{"formula": "bulk diffusion of Ga in fcc Al", "xc": "r2SCAN", "remark": "this method missed its lab check", "ΔE_sub of Ga relative to the most stable Ga state there [eV]": 0.00, "energy of substitutional Ga paired with an Al-site vacancy, relative to the lowest-energy Ga state there [eV]": 0.64}